Within RPA@r2SCAN, Ir₃Pt (space group P4/mmm, tetragonal) is found to have a ΔE_f of 0.04 eV per atom.
Within r²SCAN, Al₂As₃Ga (space group I4̄m2, tetragonal) ((110)-plane biaxial strain: +1.2%) is found to have a relative change in the (110) interplanar spacing of -1.115 %.
Within r²SCAN, Ru₃TaTi₂ (space group P4/mmm, tetragonal) is found to have a volume per atom of 14.8 Å3/atom.
Within r2SCAN+D3(BJ)-ATM, BrKO₆Pd (space group P312, trigonal) (remark: doubtful) is found to have a direction-averaged hole mass m_h (harmonic mean) of 5.695 mₑ.
SrTiN2 (space group P4/nmm) was studied in GGA-PBEsol (remark: without LO-TO splitting), where its highest-frequency Γ mode without LO–TO splitting equals 811 cm-1.
Within r²SCAN, Pb4SSe2Te (space group P2/m) (-0.8% biaxial strain in the (001) plane) (remark: without LO-TO splitting) is found to have a highest-frequency Γ mode without LO–TO splitting of 166 cm-1.
Cu₂Ta (space group Immm, orthorhombic) was studied in PET-OMAD-S (machine-learned potential) (remark: without LO-TO splitting), where its highest-frequency Γ mode without LO–TO splitting equals 208 cm-1.
Within BEEF-vdW, HfZrTiSe6 (space group P312) is found to have a compression modulus of 21 GPa.